Computed values

Within r2SCAN, C on O's site next to interstitial Li in monoclinic HfO2 [P21/c] (charge -1, on the O site with 4 Hf at 2.14 to 2.25 Å) is found to have a Hf Bader charge (one atom, 2.0 Å from the defect center) of 2.46 e, an O Bader charge (one atom, 2.2 Å from the defect center) of -1.34 e, an O Bader charge (one atom, 2.3 Å from the defect center) of -1.33 e, a Hf Bader charge (one atom, 2.3 Å from the defect center) of 2.52 e, a Hf Bader charge (one atom, 2.6 Å from the defect center) of 2.52 e and an average net Bader charge of 3 oxygen atoms at a distance of 2.6 Å from the defect centre of -1.34 e.